Calculated properties

| crystal | space group | system | method | remark | result | lab value |
|---|---|---|---|---|---|---|
| tetragonal AlPtSi | P4/nmm, #129 | - | SevenNet-0 (machine-learned potential) | - | volume per atom 17 A^3/atom | - |
| wolframite-type MoNiO4 | - | - | HSE | not the ground state | magnetization M 0.3 μB per atom | - |
| cubic PdRb2H6 | Fm-3m, #225 | - | PET-OMAD-S (machine-learned potential) | - | lowest Γ-point phonon frequency excluding acoustic modes (imaginary reported as negative) 74.42 cm⁻¹ | - |
| tetragonal Hg3BeS4 | I-42m, #121 | (001)-plane biaxial strain: +1% | GGA-PBEsol | - | strain energy 0.884 meV atom⁻¹; half-trace of the in-plane stress tensor (compression negative) 0.644 GPa | - |
| rhombohedral In2O3 | R-3, #148 | - | DD-r2SCANH | - | calculated direct gap E_g,dir 3.723 eV | In2O3 (cubic, Ia-3): band gap 2.8 eV |
| monoclinic GaRbCl3 | C2/m, #12 | - | r²SCAN | - | effective mass of electrons 0.93 m_0 | - |
| BaIn2Ga2 | I4/mmm | - | PET-OMat-S (machine-learned potential) | without LO-TO splitting | highest phonon wavenumber at q = 0 (without LO–TO splitting) 188 cm⁻¹ | - |
| hexagonal SnCuHf | P63mc, #186 | uniaxial strain ε = -2% along [1-100] | MACE-MPA-0 (machine-learned potential) | - | lowest Γ-point phonon frequency excluding acoustic modes (imaginary reported as negative) 99.31 cm⁻¹ | - |
| orthorhombic Nb2TaZrN4 | Pmm2, #25 | - | r²SCAN | - | density of states N(E) averaged over approximately E_F ± 0.2 eV 0.347 states/eV per atom | - |
| Ba3SrC8 | C2 | +1.8% shear strain between [100] and [010] | GGA-PBEsol | without LO-TO splitting | highest phonon wavenumber at q = 0 (without LO–TO splitting) 1863 cm⁻¹ | - |
| Mn3Rh | Pm-3m | +2.25% biaxial strain in the (001) plane, other dimensions held | PBEsol+SOC | - | magnetization M 0.4 μB per atom | - |
| monoclinic Sn2MoHfS8 | C2/m, #12 | (010)-plane biaxial strain: +0.75% | optB88-vdW | - | density of states N(E) averaged over approximately E_F ± 0.4 eV 0.465 states/eV per atom; strain energy 0.652 meV atom⁻¹; half-trace of the in-plane stress tensor (compression negative) 0.617 GPa | - |
| BaCaGe2O6 | Fm-3m | - | HSE | - | effective mass of electrons 0.19 m_0 | - |
| triclinic PbZrMgO5 | P-1, #2 | - | r²SCAN | without LO-TO splitting | highest phonon wavenumber at q = 0 (without LO–TO splitting) 709 cm⁻¹ | - |
| zinc-blende MgSe | F-43m | -0.8% biaxial strain in the (001) plane | GGA-PBEsol | - | strain energy 0.450 meV atom⁻¹; half-trace of the in-plane stress tensor (compression negative) -0.336 GPa | - |
| Al2Se3 | Cc | +2% biaxial strain in the (001) plane, other dimensions held | GGA-PBEsol | - | lowest Γ-point phonon frequency excluding acoustic modes (imaginary reported as negative) 47.12 cm⁻¹; mean electronic dielectric constant ε_∞ 6.102; direction-averaged n(0) 2.470 | - |